| formula | system | method | remark | result |
|---|---|---|---|---|
| the reaction CHCHCHC* → CHCHC* + CH* on Rh(111) | - | r²SCAN+rVV10//rev-vdW-DF2 | not checked against measurements; the slab's lower magnetic state isn't used | reaction energy for separately adsorbed reactants and products -0.09 eV |
| bond scission of adsorbed CH3C(CH)NCCH3 that gives CH3C(CH)N* and CH3C* on the Si-terminated (111) surface of CoSi2 | - | rev-vdW-DF2 | not checked against measurements | reaction energy for separately adsorbed reactants and products 0.30 eV |
| MoOF2* dissociation to MoF2* + O* at the (111) surface of molybdenum | - | optB88-vdW//rev-vdW-DF2 | this method puts whole depositions too far uphill | reaction energy for separately adsorbed reactants and products 0.15 eV |
| H loss from BHN(C(CH3)(NCH3))(CH3)* to give BN(C(CH3)(NCH3))(CH3)* + H* on the Ru(10-15) facet | - | optB88-vdW//rev-vdW-DF2 | not checked against measurements; a bond is so stretched that an adsorbate may be little more than its pieces | reaction energy for separately adsorbed reactants and products -0.53 eV |
| amorphous SiO2 with 4.1 OH per nm², carrying the product of O-H* + Mo(PhEt)2 → O-Mo(PhEt)(PhEt·H)* | reaction Mo(PhEt)(PhEt·H)* + H2 → MoH(PhEt)* + PhEt·H2, supercell area of 1.45 nm² | HSE06-D3(BJ)//r²SCAN+rVV10 | not checked against measurements; one patch of a glass that a learned potential made; the precursor's own reaction is doubtful; the slab has a lower form | ΔE, separated reactants → adsorbed products 0.39 eV; reaction energy from the separated reactants to the separated products 1.60 eV; gaseous product desorption energy 1.21 eV |
| reaction Mo((CH3)3CN)(N(CH3)2)2* → Mo((CH3)3CN)(N(CH3)2)* + N(CH3)2* on Si-terminated hexagonal MoSi2(10-11) | - | optB88-vdW//rev-vdW-DF2 | this method puts whole depositions too far uphill | reaction energy for separately adsorbed reactants and products -0.61 eV |
| the reaction cyclo[CCCH2CH2CCHCH2CH]* + O* → cyclo[CCCH2CHCCHCH2CH]* + OH* on Ir(111) | - | rev-vdW-DF2 | not checked against measurements | reaction energy for separately adsorbed reactants and products 0.32 eV |
| bare W(110) slab | reaction CH3SO3* → CH3* + SO2* + O* at a full inhibitor layer of methanesulfonic acid (bound by MeSO3H → CH3SO3* + ½ H2; 6.1 per nm²), supercell area of 1.48 nm² | rev-vdW-DF2//r²SCAN+rVV10 | r2SCAN+rVV10 missed its lab check on layers' densities and losses; other bonds change too; the products may lie far above their lowest places | ΔE_rxn to the adsorbed products 0.90 eV |
| otherwise clean Si(001)-2×1 with one Ge atom at the nearest like top-layer site not bonded to the site | reaction SiH2Cl* → SiHCl* + H* (decomposition of an adsorbed fragment; the group's H moves to a surface Si atom that is three or more bonds from its site, and its Si atom bonds to a surface Ge atom that is two bonds from its site) at the two atoms of one dimer (Si-SiH2Cl and Si-Cl), surface supercell of 2.36 nm² | r²SCAN+rVV10 | not checked against measurements; a bare dimer is flat rather than buckled in some state | reaction energy -0.51 eV; reaction energy for forming the product at the most favourable site found -0.96 eV |
| amorphous HfO2 with 6.7 OH per nm² | reaction O-H* + Hf(NEtMe)4 → O-Hf(NEtMe)3* + HNEtMe (Hf(NEtMe)4 = tetrakis(ethylmethylamido)hafnium) at a full inhibitor layer of bis(dimethylamino)dimethylsilane (bound by SiMe2(NMe2)2 + H* → SiC4H12N* + C2H7N; 1.7 per nm²), 1.19 nm² cell | HSE06-D3(BJ)//r²SCAN+rVV10 | not checked against measurements; a surface atom is drawn up, over an unknown barrier; one patch of a glass that a learned potential made | ΔE, separated reactants → adsorbed products -0.33 eV; reaction energy from the separated reactants to the separated products -0.01 eV |
| bond scission of adsorbed COOH that gives CO* and OH* on the Al-terminated (110) surface of Al3Ta | - | optB88-vdW//rev-vdW-DF2 | not checked against measurements | reaction energy for separately adsorbed reactants and products -0.86 eV |
| reaction Ti(N(CH3)2)4* → Ti(N(CH3)2)3* + N(CH3)2* on Al-terminated γ-TiAl(110) | - | rev-vdW-DF2 | this method puts whole depositions too far uphill | reaction energy for separately adsorbed reactants and products -1.29 eV |